First-principles data

Within r2SCAN with half a core hole, an O atom (of a hydroxyl; neighbours In at 2.06 Å (which has 4 O), In at 2.30 Å (5 O); H at 0.968 Å; 0.97 Å from the defect) at interstitial H (charge +1; as a hydroxyl; nearest metals In at 2.6 Å, In at 2.6 Å, Zn at 3.7 Å, Zn at 3.7 Å and Zn at 3.8 Å) in InGaZnO4 in a low-density amorphous state at 4.75 g/cm³ (broadened by 1 eV, energy scale aligned to the experimental peak of ZnO) (remark: such values missed their lab check; a learned potential made the glass) is found to have an O K-edge XANES onset energy at σ = 0.25 Mb of 532.46 eV, a centroid energy of the O K-edge absorption spectrum between 528 and 548 eV of 539.99 eV, a X-ray absorption peak energy Ep (O K edge, 1st of 5 peaks) of 536.4 eV, an energy of the 2nd of 5 maxima in the oxygen K-edge X-ray absorption spectrum of 538.2 eV, an oxygen K-edge NEXAFS peak position (3rd peak out of 5) of 540.3 eV and an O K-edge XAS peak position (4th of 5 peaks) of 543.3 eV.